First-principles data

[r²SCAN] cubic InP (F-43m), substitutional O on the P site at the In-core undissociated 60° dislocation, Burgers vector 1/2⟨110⟩, line along ⟨110⟩, glide plane (111), core structure: glide set, with a 5/7 ring and a single period, one defect per 16.7 Å of line: distance between oxygen and its closest atom in the bulk, charge +1 = 2.35 Å, Löwdin charge of O in the bulk, charge state +1 = -0.72 e
[r²SCAN] AlN (P63mc), interstitial O at the threading screw (c-type) dislocation, Burgers vector [0001], line along [0001], lowest core structure found, one defect per 10.0 Å of line: distance between oxygen and its closest atom in the bulk, charge 0 = 1.47 Å, Löwdin charge of O in the bulk, charge state 0 = -0.52 e, defect-induced volume change upon relaxation in the bulk, charge 0 = 9.0 Å3